At the r2SCAN+rVV10 level, imidazole adsorbed on Si(100)-(2×1), with one Cl on each dimer atom (0.85 intact molecules per nm²) (remark: a bond of the surface opens) shows a shortest interfacial N-Si bond, adsorbate N to substrate Si of 1.83 angstrom, a largest C-N bond length change upon adsorption of -0.034 angstrom and a largest adsorption-induced change in C-C bond length of -0.013 angstrom. According to RPBE//rev-vdW-DF2, COOH adsorbed on ethylbenzene-precovered Ru(0001) (1.3 PhEt/nm²) (1.59 nm² cell, PhEt: ethylbenzene) (remark: the same calculation in rev-vdW-DF2 missed its lab check on clean surfaces; the clean surface's cell may differ in width) has a change in adsorbate binding energy from the clean surface (positive = weakened, negative = strengthened) of -0.13 eV. At the HSE06-D3//r2SCAN+rVV10 level, Si(OMe)4 adsorbed on hydroxylated α-Al2O3(0001), with 15.3 bridging OH per nm² (0.73 intact molecules per nm²) (remark: not checked against measurements) shows an E_slab+ads − E_slab − E_ads,free of -0.89 eV. At the r2SCAN+rVV10 level, the reaction N-H* + RuCp2 → N-Ru(C5H5)* + CpH (first ligand exchange) on β-Si3N4(0001) with 6.0 surface NH2 and 6.0 surface NH species per square nanometre (1.50 nm² slab cell) (remark: not checked against measurements) shows a reactant adsorption energy (negative if bound) of -0.58 eV, a reaction energy after desorption of the gaseous product, relative to the separated reactants of 2.72 eV, an energy of reaction from isolated reactants to isolated products, at the best site identified of 2.04 eV, an E_rxn with the gaseous product still adsorbed, relative to the separated reactants of 1.42 eV and a product desorption energy of 1.30 eV. At the B2GP-PLYP-D3(BJ)//ωB97X-D3(BJ) level, the gas-phase dissociative electron attachment e⁻ + Sb(OEt)2 → Sb(OEt)⁻ + OEt (remark: not checked against measurements; a structure keeps a stray imaginary mode) shows a thermodynamic energy threshold E_thr at 0 K of 1.78 eV. At the r2SCAN+rVV10 with HSE06 band edges + a hydrogenic model with r2SCAN's band mass level, a K interstitial in tetragonal SnO (remark: an unsure finite-size correction; a lower state may be missing; this method missed its lab check) shows a (0/+1) thermodynamic transition level above the valence band edge of 0.26 eV and a (0/+1) thermodynamic transition level below the conduction band edge of 0.01 eV. At the DFT (r2SCAN) level, F hopping between interstitial positions in AlIr (Pm-3m, cubic) (at the top of the highest barrier on the 3D diffusion pathway, 3 Al and 2 Ir neighboring F) (remark: the real crystal is probably full of vacancies, unlike this ideal one) shows an energy ħω of the lower of the two F modes transverse to the diffusion path (frozen lattice) of 57 meV and a vibrational quantum of F for the higher of two modes orthogonal to the reaction coordinate (rigid host) of 68 meV. According to PBEsol + Boltzmann transport with a constant mean free path, Ba2Cd3Bi4 (Cmce) (r2SCAN structure, axes a < c < b) (remark: the same calculation in r2SCAN missed its lab check; without dispersion, so weakly bound layers or chains may lie too far apart; the mean Hall coefficient's sign depends on the scattering that is assumed; may not be converged; so anisotropic that a polycrystal's value can lie far from the mean) has a single-band carrier concentration at 295 K from the absolute value of the mean R_H of 0.421 ×10²² cm⁻³ and a Hall mobility at 295 K divided by the mean free path in nm of 3.95 cm² V⁻¹ s⁻¹.